Computed values

According to r2SCAN meta-GGA, Ir self-interstitial diffusion along the Σ3 (112)[1-10] symmetric tilt GB in CsCl-type IrAl (remark: not checked against measurements) has a defect segregation energy with respect to bulk IrAl (negative = bound) of -2.47 eV.